Simulation summary

Q: What does LDA (VASP, on a learned potential's structure, mesh ang: 32) give for a Σ11(113) iridium boundary with its compressed lattice site occupied by Si solute?
A: The segregation energy per defect is -0.31 eV and the γ_GB is 0.23 J/m².

Q: What does r2SCAN meta-GGA give for the Ru (10-12) grain boundary with substitutional O at the loose site?
A: The segregation energy per defect is -0.29 eV, the γ_GB is 0.73 J/m² and the grain boundary expansion is 1.02 angstrom.

Q: What does PET-MAD (a learned potential) give for a Σ3(111) tungsten grain boundary in its second configuration, with the compressed atomic site left vacant?
A: The segregation energy per defect is -3.69 eV and the grain boundary expansion is 0.321 angstrom.

Task: estimate the HSE06 with spin–orbit coupling result for a-Ti0.50(Si,Ge)0.50/Si0.5Ge0.5 (contact sample 4, dopant: Ga on Ge, plane 5, site 3, NN: 1 Ge, 3 Si).
Answer: energy change on segregation from the bulk -0.48 eV and ΔΦ_Bn 0.770 eV

Task: estimate the HSE06 with spin–orbit coupling result for the Ga-doped a-Ti0.50Si0.50/Si contact (sample 7, dopant on Si site 1 in plane 3, with 4 Si neighbors).
Answer: energy change on segregation from the bulk -1.07 eV and ΔΦ_Bn 0.481 eV

Task: estimate the kinetic Monte Carlo on the mean of r2SCAN and BEEF-vdW result for O* on Rh_ML/Pt(111) after O2 exposure (3 L, T = 600 K).
Answer: O coverage 0.20 ML

Task: estimate the LDA (Quantum ESPRESSO, on a learned potential's structure) result for a Σ9(114) grain boundary in Ir with P at interstitial site 1 and H at interstitial site 3.
Answer: segregation energy per defect -1.28 eV and γ_GB 0.63 J/m²

Q: What does r2SCAN meta-GGA give for the B-doped a-Ti0.50Si0.50/Si contact (sample 26, dopant on Si site 2 in plane 4, with 4 Si neighbors)?
A: The ΔV on dopant incorporation is -12.6 Å3, the post-dopant-removal residual energy is 0.0018 eV and the abs(ΔV) remaining after removal of the dopant is 0.016 Å3.

Task: estimate the r2SCAN (VASP, cutoff ev: 700) result for oxygen adsorbed on Re(0001) strained by +2%.
Answer: adsorption energy ΔE_O at θ = 1/4 ML -3.90 eV and O adsorption energy (θ = 1/4 → 1/2 ML) -3.85 eV

Task: estimate the LDA (CP2K, unrelaxed, basis: double-ζ polarised, grid ry: 600, mesh ang: 28, transmission mesh ang: 130) result for the clean Mo Σ3(111) GB.
Answer: specific resistance 0.834 fΩ m²

Task: estimate the r2SCAN (VASP, on a learned potential's structure, cutoff ev: 450, mesh ang: 32) result for the Cu Σ5(210) GB with three O interstitials (sites 1, 2 and 3).
Answer: segregation energy per defect -0.84 eV

Q: What does r2SCAN (VASP, unrelaxed, k points: 4, spin orbit: False) give for the In-doped a-Ti0.50Si0.50/Si contact (sample 8, dopant on Si site 3 in plane 5, with 4 Si neighbors)?
A: The energy change on segregation from the bulk is -0.27 eV and the ΔΦ_Bn is 0.859 eV.